First-principles data

According to scalar-relativistic ωB97M-V, an isolated neutral P–Ti atom pair (lowest-energy state found, with respect to the isolated atoms) (remark: not checked against measurements) has an interaction energy ΔE_int at 0.15 Å of 11370.0 eV, an interaction energy ΔE_int at 0.2 Å of 6513.4 eV, an interaction energy ΔE_int at 0.25 Å of 4148.6 eV, an interaction energy ΔE_int at 0.3 Å of 2822.5 eV, an interaction energy ΔE_int at 0.35 Å of 1926.7 eV and an interaction energy ΔE_int at 0.4 Å of 1353.7 eV. At the DFT-r2SCAN level, interstitial N in Al3Li [Pm-3m] (remark: not checked against measurements; may not be converged with the cell's size) shows an E_f − E_f,min for N sites, Al-rich limit bounded by zero native defect formation energy of 0.00 eV, an E_f − E_f,min for N sites, Li-rich limit bounded by zero native defect formation energy of 0.00 eV and a formation energy relative to the most stable N site, at the midpoint of the chemical potential range of 0.00 eV. According to r²SCAN+rVV10, single Y atom on freestanding pristine monolayer InSe (at the first-order saddle point of the penetration path) has a deformation energy of the sheet of 4.00 eV. According to HSE06-D3(BJ)//r²SCAN+rVV10 with a CCSD(T) cluster correction, the etch step (*O)3Si(OH) + HF(g) → (*O)2SiF(OH) + *OH (HF breaking the Si-O back bond) on SiO₂ (amorphous) with 2.1 × 10¹⁴ OSiMe3/cm² and 2.1 × 10¹⁴ OH/cm² (at the Si atom initially coordinated to four O atoms at 1.60, 1.61, 1.62 and 1.65 Å, breaking the 1.60 Å bond, 1.45 nm² supercell) (remark: r2SCAN+rVV10 missed its lab check on barriers; one patch of a glass that a learned potential made; one site of one small amorphous model) has a reaction barrier measured from the adsorbed initial state of 1.58 eV, an E_TS (relative to separated reactants) of 1.20 eV and an energy barrier for the reverse reaction of 0.58 eV. According to r²SCAN+rVV10, the reaction Si-N + H2S → Si-SH + H-N of one molecule with one Si-N bond in Si₃N₄ (amorphous) (single typical site: bond length 1.65 Å, Si under attack with 4 N neighbors, departing N with 2 Si neighbors and a bond angle of 129°) (remark: a learned potential made the glass) has a computed zone-center band gap of the bare supercell before adding the molecule of 3.42 eV and a computed cell bandgap at the Γ point with the molecule adjacent, prior to reaction of 3.39 eV. At the DFT-HSE06 level, a Ga-site vacancy (V(Ga)) in gallium arsenide (charge -1, spin 1, about C3v symmetry, nucleus: As with 4 Ga at 2.45 to 2.48 Å, 4.13 Å from the atom with the most spin, mean of 6 alike) (remark: probably depends on the cell's size; the isotropic part lacks core polarization; in a test radical the isotropic part was over 25% off the all-electron value) shows a ⁷⁵As isotropic hfcc of 8.36 MHz and a ⁷⁵As dipolar hyperfine coupling A_dip (A∥ = A_iso + 2A_dip) of 8.62 MHz. At the DFT-PBEsol level, rutile-structured TiO₂ with 2 aluminum substituted for titanium and 1 missing oxygen atom per 8 formula units (most stable configuration found, (101)-oriented film pseudomorphic on MoO₂, P1 symmetry, axes of the ideal rutile cell) (remark: not checked against measurements; undoped rutile TiO2 comes out much too soft; includes local shifts around the defects) shows a mean Ti polar displacement ⟨u_a⟩ of 0.083 angstrom, an average b-axis polar displacement of titanium atoms of 0.085 angstrom and an average polar displacement of Ti along c of 0.045 angstrom. According to rev-vdW-DF2, the band of the Al-O stretch of OH bonded to Al (mixed with the motion of the slab's own bonds; 7 modes per cell) on hydroxylated α-Al2O3(0001), with 5.1 terminal OH and 5.1 bridging OH per nm² (1.4 nm² cell) has a ⟨d⟩ of the stretching bonds of 1.717 angstrom. According to PBEsol at r²SCAN's lattice, interstitial H next to interstitial H in hexagonal La2O3 [P-3m1] (charge +2, at a 4-fold site of O, C1 but nearly Cs symmetry, local vibrational mode: the highest of 6, shared by the defect's H and H) has a wave number within the harmonic approximation of 2924 cm-1. According to harmonic transition-state theory on r²SCAN+rVV10//rev-vdW-DF2, the reaction Al(N(CH3)3)* → Al* + N(CH3)3* on Al/Ir-terminated IrAl(110) (remark: the same calculation in rev-vdW-DF2 missed its lab check on barriers) has a log10 k_fwd (s⁻¹) at 200 °C of -1.2, a log10 k_fwd (s⁻¹) at 300 °C of 1.4, a log10 k_fwd (s⁻¹) at 400 °C of 3.1 and a log10 k_b (s⁻¹ per site, unit coverages) at 300 °C of 7.5. At the RPBE on r²SCAN+rVV10 geometries level, one Re atom on free-standing monolayer h-BN with a single N vacancy (remark: the same calculation in r2SCAN+rVV10 missed its lab check) shows an energy of the lowest-energy site referenced to the adatom on the pristine sheet of -4.92 eV and an energy relative to an adatom on the pristine sheet at the transition state for passing through of -1.13 eV. According to LAK on r²SCAN geometries, an In atom (with a share of the trapped electrons; neighbours O at 2.12, 2.12, 2.23, 2.33 and 2.64 Å; nearest metal In at 2.78 Å; 3.52 Å from the defect) at interstitial H (charge -1; as a hydroxyl; nearest metals Zn at 2.5 Å, Ga at 2.5 Å, Zn at 2.5 Å, In at 2.6 Å and In at 2.8 Å) in amorphous In-Ga-Zn oxide (In:Ga:Zn = 3:1:1) (remark: such values missed their lab check, which had only other elements; a learned potential made the glass; it may ionize in a larger cell; metals trap two of the electrons, and in HSE06 such forms are almost never as stable as charge +1; includes a lasting rearrangement of the glass) has a C_Q (e²qQ/h) of ¹¹⁵In of -267 MHz and a quadrupolar asymmetry parameter η_Q of 0.32. At the transition-state theory on r²SCAN+rVV10 (no better than guessing on published processes) level, the initial uptake of tetrakis(dimethylamido)hafnium after the inhibitor 1,3-diisopropylimidazol-2-ylidene (100 Pa; a layer with a one-molecule gap in each cell wherever it stays) on bare W(110) versus amorphous Si3N4 with 4.3 NH2 and 4.3 NH per nm² (precursor at 10 Pa) (remark: this method missed its lab check on sticking probabilities; first steps on ideal surfaces, not a film's selectivity; one patch of a glass that a learned potential made; the slab has a lower form; this approach missed its lab check on selectivity; uptake on W(110) may be too high) shows a log10 of the ratio of the uptake rate on W(110) to that on Si₃N₄ at 150 °C of 0.8, a log10 of the ratio of the uptake rate on W(110) to that on Si₃N₄ at 250 °C of 2.3 and a log10 of the ratio of the uptake rate on W(110) to that on Si₃N₄ at 350 °C of 3.5. At the DFT-HSE06 level, wurtzite ZnO alloyed with Ca at 33.3% of the cation sites (zero stress, one Zn₃₂Ca₁₆O₄₈ special quasirandom structure (SQS)) (remark: not checked against measurements) shows a v_L along c at constant D of 5.86 km s⁻¹. According to DFT-r2SCAN, InAs (F-43m) with S on 3.12% of the As sites (5.6×10²⁰ cm⁻³) (periodic array of neutral dopants, at the undoped r2SCAN+rVV10 lattice, no spin-orbit coupling) (remark: the same calculation in HSE06 missed its lab check; the sampled k-points may miss some valleys) has an optical gap widening in a charged cell of the undoped host with as many extra electrons and a uniform positive background of 1.417 eV, an optical effective mass m*_opt of the dopant-free host with as many extra electrons and a uniform neutralizing background of 0.237 m0 and an unscreened free-carrier plasma energy of the undoped crystal with as many electrons and a uniform neutralising background of 1.80 eV. According to DFT-r2SCAN, an In atom (bonded to 6 O; 3.56 Å from the defect) at an O vacancy (charge 0; the missing O was bonded to 3 In; nearest metals In at 1.6 Å, In at 2.0 Å, In at 2.3 Å, In at 3.6 Å and In at 3.6 Å) in amorphous In-Zn oxide (In:Zn = 2:1) (remark: not checked against measurements; a learned potential made the glass; it may ionize in a larger cell; with the core hole its sign may differ) has an initial-state In 1s binding energy relative to the average for indium in the defect-free film of -0.28 eV and an initial-state contribution to the In 1s binding energy shift, referenced to the same atom with no defect present of 0.03 eV. According to HISS + transition-state theory with r²SCAN prefactors, vacant O site in amorphous In–Ga–Zn oxide (In:Ga:Zn = 2:3:1) (N = 174 atoms, sample 4) (remark: a learned potential made the glass; not checked against measurements; the highest saddle's energy is only estimated; corrected for the glass's own relaxation) has an E_a(D) of the defect (q = +2, 100–400 °C) of 1.31 eV and a log10 of the diffusion prefactor in cm²/s (charge +2, 100 to 400 °C) of -0.2. At the PBE0-D3(BJ)//ωB97X-D3(BJ) level, the gas-phase electron-impact dissociative ionization e + CBr₃I → CBr₂I⁺ + Br + 2e shows a 0 K thermochemical threshold energy of 9.84 eV. According to a collision-limit estimate on r²SCAN-D4//PBE0-D3(BJ), the gas-phase reaction ZnH(vinyl) → ZnH + vinyl (remark: not checked against measurements) has a log10 of an upper bound on the high-pressure rate constant in s⁻¹ at 200 °C of -16.9, a log10 of an upper bound on the high-pressure rate constant in s⁻¹ at 300 °C of -10.9 and a log10 of an upper bound on the high-pressure rate constant in s⁻¹ at 400 °C of -6.6. At the CCSD(T)//ωB97X-D3(BJ) level, the CO⁺ + RuH₂(CO) + 2e⁻ fragmentation channel of gas-phase RuH₂(CO)₂ under electron impact (remark: not checked against measurements) shows a 0 K thermochemical threshold energy of 15.63 eV. At the DFT-r2SCAN level, K migration by the interstitial mechanism in monoclinic ZrO2 [P21/c] (path: the lowest for long-range travel along one line, charge +1) (remark: a rival form or path lies close; not checked against measurements) shows a lowest principal value of the elastic dipole difference, saddle point minus orientation-averaged ground state (positive = expansive) of -1.9 eV, an intermediate principal value of the saddle-point elastic dipole tensor relative to the orientation-averaged ground state (positive = expansive) of 14.3 eV and a maximum eigenvalue of the elastic dipole difference P_saddle − ⟨P_gs⟩, with ⟨ ⟩ the average over orientations (positive = expansive) of 16.2 eV. According to DFT-r2SCAN, TiN [Fm-3m] (in compression along [100], other stresses relaxed) (remark: past the first instability in r2SCAN) has a true stress in compression at 14% strain of 177.9 GPa, a true stress in compression at 16% strain of 225.6 GPa, a true stress in compression at 18% strain of 280.0 GPa, a true stress in compression at 20% strain of 342.8 GPa, a true stress in compression at 22% strain of 410.5 GPa and a true stress in compression at 24% strain of 475.9 GPa. According to transition-state theory on ωB97M-V//r²SCAN+rVV10, the reaction [C2H3O2]H* + Ru(EtCp)2 → [C2H3O2]Ru(EtCp)* + EtCpH (Ru(EtCp)2 = bis(ethylcyclopentadienyl)ruthenium) at a full inhibitor layer of acetic acid (bound by AcOH + OH* → C2H3O2* + H2O; 3.9 per nm²), less one molecule per cell, on amorphous Ta₂O₅ surface with an OH density of 4.7 nm⁻² (at a gas pressure of 10 Pa, in a 1.27 nm² simulation cell) (remark: not checked against measurements; from a constrained structure, not a true saddle; its electronic state is in doubt; one patch of a glass that a learned potential made; the slab has a lower form; with estimated vibrations) has a log10 of the site-normalised net rate (s⁻¹) at 150 °C, parallel reactions not considered of -19.0, a log10 of the site-normalised net rate (s⁻¹) at 250 °C, parallel reactions not considered of -13.3 and a log10 of the site-normalised net rate (s⁻¹) at 350 °C, parallel reactions not considered of -11.3. According to r²SCAN + T-matrix and Boltzmann transport, substitutional Co (Co(Si)) in silicon (defects of charge +1 at 1 × 10²⁰ cm⁻³, no scattering by free electrons or holes) (remark: this method missed its lab check on dopants that give free carriers) has a relative decrease in lattice thermal conductivity κ_L at room temperature of 45 % and an additional thermal resistivity at room temperature of 4.9 m K/kW. At the ωB97M-V//ωB97X-D3(BJ) level, the gas-phase dissociation RuMeCl3⁺ → RuMeCl2 + Cl⁺ (remark: not checked against measurements) shows a fragmentation energy at 0 K of 6.25 eV. According to DFT-r2SCAN, orthorhombic titanium disilicide [Fddd, no. 70] (structure type C54, axis convention c > a > b, shear plane (011), shear direction [01-1], other σ_ij = 0) (remark: past the first instability in r2SCAN) has a shear-induced dilatation at 21% shear strain of 5.3 %, a shear-induced dilatation at 24.5% shear strain of 6.7 %, a shear-induced dilatation at 28% shear strain of 8.1 % and a shear-induced dilatation at 31.5% shear strain of 9.6 %. At the r²SCAN+rVV10 level, wurtzite ZnO alloyed with Mg at 16.7% of the cation sites ((0001) film, equibiaxial strain 0%, one SQS realization, cell contents Zn₄₀Mg₈O₄₈) (remark: not checked against measurements) shows an a-axis lattice parameter of 3.232 angstrom and a c-axis lattice constant of 5.180 angstrom. At the PBE0-D3(BJ)//ωB97X-D3(BJ) level, the gas-phase ion-pair process e⁻ + Zr(SH)₄ → Zr(SH)₃⁺ + SH⁻ + e⁻ (remark: not checked against measurements) shows a 0 K thermochemical threshold energy of 8.56 eV. At the DD-PBE0 on r²SCAN+rVV10 geometries level, rutile-structured TiO₂ with 2 gallium substituted for titanium and 1 missing oxygen atom per 8 formula units ((110) film, biaxial strain ε = 0%, minimum-energy configuration among those sampled, Cm space group) (remark: not checked against measurements; for one orientation of the dopants) shows a computed VBM–CBM gap of 3.54 eV. At the r²SCAN+rVV10 level, polar o-phase ZrO₂ with Ce replacing 12.5% of the cations plane by plane, in adjacent cation planes normal to its b axis (unclamped Zr₂₈Ce₄O₆₄ supercell, homogeneous polarization inversion via centrosymmetric Pbcm, O shifting across the cation planes) shows a mean anion displacement relative to the cations of 0.773 angstrom and an effective charge of an anion over its travel of -2.03 e. According to r²SCAN with spin–orbit coupling, CrB-type tantalum monoboride (at the r2SCAN equilibrium geometry, lattice constants ordered c < a < b) has a ballistic-limit conductance per cross-sectional area, current crossing the (001) plane of 0.485 ×10¹⁵ S/m², a ballistic-limit conductance per cross-sectional area, current crossing the (100) plane of 0.383 ×10¹⁵ S/m², a ballistic-limit conductance per cross-sectional area, current crossing the (010) plane of 0.478 ×10¹⁵ S/m², a ballistic-limit conductance per cross-sectional area, current crossing the (110) plane of 0.399 ×10¹⁵ S/m², a ballistic-limit conductance per cross-sectional area, current crossing the (101) plane of 0.426 ×10¹⁵ S/m² and a ballistic-limit conductance per cross-sectional area, current crossing the (011) plane of 0.487 ×10¹⁵ S/m². According to DFT (LDA), wurtzite Al₀.₆₇Sc₀.₃₃N alloyed with Ga at 8.33% of the cation sites ((0001) film, ε_xx = ε_yy = +1%, single SQS cell (Al₂₈Sc₁₆Ga₄N₄₈), single ferroelectric domain) (remark: the same calculation in r2SCAN+rVV10 missed its lab check) has a piezoelectric charge constant d33,f of a clamped film, perpendicular to the film plane of 19.23 pm/V.